First-principles data

At the r2SCAN+U level, MnNbSbO6 [P42nm] shows a lesser of the donor's d share of the valence edge and the acceptor's d share of the conduction edge of 54 %.

According to DFT-r2SCAN, MnNb2O6 [P4_2/mnm] has a lesser of the donor's d share of the valence edge and the acceptor's d share of the conduction edge of 59 %.

At the r2SCAN+U level, BiMnO5V [P-1] shows a lesser of the donor's d share of the valence edge and the acceptor's d share of the conduction edge of 50 %.

According to r2SCAN+U, La2MnVO6 [P21/c] has a lesser of the donor's d share of the valence edge and the acceptor's d share of the conduction edge of 32 %.

According to r2SCAN+U, CoO8ThV2 [I-4m2] has a lesser of the donor's d share of the valence edge and the acceptor's d share of the conduction edge of 32 %.

At the r2SCAN+U level, double perovskite Ca2CoO6W shows a lesser of the donor's d share of the valence edge and the acceptor's d share of the conduction edge of 48 %.

At the r2SCAN+U level, FeNb2O6 [P1] shows a lesser of the donor's d share of the valence edge and the acceptor's d share of the conduction edge of 81 %.

At the r2SCAN+U level, FeNaNbO4 [Cm] shows a lesser of the donor's d share of the valence edge and the acceptor's d share of the conduction edge of 69 %.

At the r2SCAN+U level, alpha-FeMoO4 [C2/m] shows a lesser of the donor's d share of the valence edge and the acceptor's d share of the conduction edge of 53 %.

According to r2SCAN+rVV10, AgK2S4V [Fddd] has a lesser of the donor's d share of the valence edge and the acceptor's d share of the conduction edge of 15 %.

According to r2SCAN+U, perovskite MnO3Ti has a lesser of the donor's d share of the valence edge and the acceptor's d share of the conduction edge of 45 %.

According to r2SCAN+U, GdMn3O12V4 [Im-3] has a lesser of the donor's d share of the valence edge and the acceptor's d share of the conduction edge of 1 %.